Simulation summary

rigid-ion Morse (force field) run on GeO3Zn ilmenite, ε_biax = -2.25% in the (11-20) plane, all other strains zero finished: energy relative to the unstrained cell = 14.86 meV/atom, mean in-plane stress, positive in tension = -11.62 GPa
SevenNet-0 (machine-learned potential) run on Co5Cu2 (C2/m) finished: bulk modulus = 176 GPa
DD-r2SCANH run on WMo2Se6 (P-6m2) finished: calculated band gap = 1.51 eV
PET-MAD-S 1.6+D3(BJ) (machine-learned potential) run on GaO4V (P1) finished: lowest optical phonon at the zone centre (negative if imaginary) = 73.72 cm⁻¹